DFT results

## CuSeF (space group P-1), (001) surface
r2SCAN results
surface energy: 0.4 J/m2

## CsAlSn4Ge (space group I-4m2), (112) surface
r2SCAN results
surface energy: 0.4 J/m2